NaAg3TiSe4 (P-43m) | r²SCAN | lattice parameter a 6.239 Å
WCr$_{2}$, (001)-oriented film, about 13 Å thick | GGA-PBEsol | lattice parameter a 2.946 Å | average nearest-neighbor distance ⟨d$_{NN}$⟩ 2.513 Å | separation of the outermost nuclei along the surface normal 11.67 Å
TiPt$_{2}$S$_{2}$Se$_{4}$ (P$\bar{3}$m1, No. 164) | r2SCAN+D3(BJ) | lattice parameter a 3.628 Å | cell parameter along the c axis 16.48 Å
Ca$_{5}$As$_{3}$ (P6$_{3}$/mcm, No. 193), Sr replacing Ca (14-fold site), 1 in 20 | r²SCAN | lattice parameter a 8.524 Å | cell parameter along the c axis 6.862 Å | average nearest-neighbor distance at the 14-coordinate dopant site 3.465 Å | atomic volume change ΔΩ/Ω$_{0}$ 1.461 %
TiMo$_{2}$S$_{6}$ (Cm, No. 8), vanadium replacing Mo (site 2 of 2), 1 in 6 | r2SCAN+D3(BJ) | lattice parameter a 12.18 Å | b lattice parameter 3.214 Å | cell parameter along the c axis 9.579 Å | average nearest-neighbor distance at the 6-coordinate dopant site 2.371 Å | atomic volume change ΔΩ/Ω$_{0}$ -0.088 %
Mn2Ga2AlIn (Amm2) | GGA-PBEsol | lattice parameter a 4.207 Å | b lattice parameter 5.355 Å | cell parameter along the c axis 8.820 Å | D$_{calc}$ 6.538 g/cc | average nearest-neighbor distance ⟨d$_{NN}$⟩ 2.517 Å | avg. distance from Al to its 10 NNs 2.752 Å
ZnAl$_{2}$GeN$_{4}$ (I$\bar{4}$2m, No. 121), Bi replacing Ge, 1 in 5 | r²SCAN | lattice parameter a 4.491 Å | cell parameter along the c axis 8.887 Å | average nearest-neighbor distance at the 4-coordinate dopant site 2.185 Å | atomic volume change ΔΩ/Ω$_{0}$ 3.200 %
Pd$_{4}$Cu (Fmmm, No. 69) | GGA-PBEsol | lattice parameter a 3.841 Å | b lattice parameter 3.842 Å | cell parameter along the c axis 18.89 Å | D$_{calc}$ 11.65 g/cc | average nearest-neighbor distance ⟨d$_{NN}$⟩ 2.648 Å | avg. distance from Pd to its 12 NNs 2.718 Å
Hf$_{20}$MoGe$_{11}$ (Amm2, No. 38) | r²SCAN | lattice parameter a 11.14 Å | b lattice parameter 13.79 Å | cell parameter along the c axis 7.965 Å
Ag$_{5}$Al$_{3}$ (I4mm, No. 107), Li replacing Ag (site 2 of 4), 10% Li | r²SCAN | lattice parameter a 4.069 Å | cell parameter along the c axis 15.85 Å | average nearest-neighbor distance at the 12-coordinate dopant site 2.810 Å | atomic volume change ΔΩ/Ω$_{0}$ -0.928 %
Sr$_{2}$ZrPbO$_{6}$ (P2$_{1}$/c, No. 14), Bi replacing Zr, 1 in 4 | r²SCAN | lattice parameter a 5.851 Å | b lattice parameter 5.951 Å | cell parameter along the c axis 10.17 Å | average nearest-neighbor distance at the 6-coordinate dopant site 2.190 Å | atomic volume change ΔΩ/Ω$_{0}$ 1.585 %
Mn$_{5}$Fe, (010)-oriented film, about 11 Å thick | GGA-PBEsol (remark: doubtful) | lattice parameter a 3.436 Å | b lattice parameter 3.493 Å | average nearest-neighbor distance ⟨d$_{NN}$⟩ 2.420 Å | separation of the outermost nuclei along the surface normal 8.692 Å